Computed values

InAl3P3Sb (Pmm2), +3% biaxial strain in (001), no Poisson relaxation
functional: DFT-r2SCAN
frequency of the lowest Γ-point optical mode (negative values denote imaginary frequencies): 68.98 1/cm